{"formula": "ordered CoPt4Zn0.5Cd0.5", "sg": "#139", "xc": "AM05", "density of states within about 0.4 eV of the Fermi level [states/eV per atom]": 0.863, "spin polarisation near the Fermi level [%]": -29.24, "largest spin moment on one atom [μB]": 1.996}
{"formula": "CrPtRh2", "sg": "#12", "xc": "AM05+SOC", "density of states within about 0.4 eV of the Fermi level [states/eV per atom]": 1.108, "largest spin moment on one atom [μB]": 2.158, "largest orbital moment on one atom, in size [μB]": 0.040}